At the RPBE//rev-vdW-DF2 level, CH2CHCHCH(ads) on Mo(110) (remark: the same calculation in rev-vdW-DF2 missed its lab check) shows an energy of formation from CH4(g) and H2(g) of 3.77 eV.
According to rev-vdW-DF2, the dissociation of adsorbed Al(N(CH3)3) into Al* and N(CH3)3* on W(110) (remark: this method puts whole depositions too far uphill) has a ΔE of reaction with adsorbates at infinite separation of 0.31 eV.
At the r2SCAN-D4/SMD//B3LYP-D4 level, the aqueous cleavage of the Si-C bond of SiF3-CH2SiH3 (a cluster model of SiC or SiCO) by OH⁻ (3 further explicit waters, etchant at 1 mol/L, associative path) (remark: this method missed its lab check) shows a ΔG‡ at 25 °C (maximum rise in G from the reactants or any prior minimum) of 121.4 kJ mol⁻¹ and a log10 k (Eyring, per bond, k in s⁻¹, 25 °C, 1 M etchant) of -8.5.
According to DFT-PBEsol, the Al vacancy at the C15-Al2Ca(111) surface with Ca termination (topmost atoms moved to the most favorable positions found, as-cut periodicity retained) (remark: not checked against measurements; this form of the face wouldn't be stable in equilibrium) has an effective formation energy for the stoichiometric composition of the bulk at 300 °C, relative to that bulk of 1.21 eV.
At the TASK on r2SCAN geometries level, Ge-doped Si (Fd-3m, 9.2×10²⁰ cm⁻³, 1.85 at.% substitutional Ge) (periodically doped with neutral impurities, r2SCAN cell parameters from before doping, excluding SOC) (remark: not checked against measurements) shows an rms electron–impurity matrix element times supercell volume at momentum transfer 1.09 Å⁻¹, 0.14 eV from the band edge of 12 eV Å³.
At the HSE06 ΔSCF on r2SCAN geometries level, an O atom (neighbours In at 2.06 Å (which has 5 O), In at 2.06 Å (5 O), In at 2.10 Å (5 O); 3.3 Å from the defect) at an O vacancy (charge 0; the missing O was bonded to 2 In and 1 Ga; nearest metals Ga at 1.6 Å, In at 1.7 Å, In at 2.5 Å, In at 3.5 Å and In at 3.5 Å) in non-crystalline InGaZnO4 formed by cooling at 270 kelvin per picosecond (remark: not checked against measurements; a learned potential made the glass) shows an O 1s core-level shift (CLS) from the mean O binding energy in the pristine film of -0.46 eV.
According to r2SCAN+rVV10, the band of the torsion of OH bonded to Si (2 modes per cell) at the reacting site before the step O-H* + O-MoCl4* → (O)2MoCl3* + HCl (earlier: MoCl5 binds at O-H and loses Cl as HCl) on amorphous SiO2 slab bearing 4.1 OH per square nanometer of surface (lateral cell size 1.5 nm²) (remark: such values missed their lab check in r2SCAN+rVV10; one small patch, and a learned potential made the glass) has a minimum harmonic wavenumber among the band's modes of 413 cm⁻¹ and a highest harmonic normal-mode frequency within the band of 436 cm⁻¹.
According to r2SCAN on r2SCAN+rVV10 geometries, a surface Ru atom (bonded to 10 Ru; 0.7 Å below the surface's top heavy atom; one of 8 alike) of clean Ru(10-10) surface has a net Bader charge of the ruthenium atom in the ground state of -0.02 e and a Bader charge on Ru in the core-hole state, including the charge of the hole of -0.32 e.